With r²SCAN ΔSCF on r²SCAN+rVV10 geometries, we obtain for a surface Co atom (bonded to 7 Si, and to Si of the adsorbate; 0.5 Å below the adsorbate-free surface's top heavy atom; one of 2 alike) beside reacted trisilylamine (split into H7NSi3 (on Co and Si), H (on Co) and H (on Co and Si)) on clean Si-Co-Si trilayer-terminated CoSi2(111) (coverage 0.91 per nm²) (remark: its lab check passed, but had no case like this; its calibration, in a metal, may not carry over; other products may be lower) a core-level Co 2p3/2 binding energy (from the Fermi level, calibrated to one measured line) of 778.87 eV.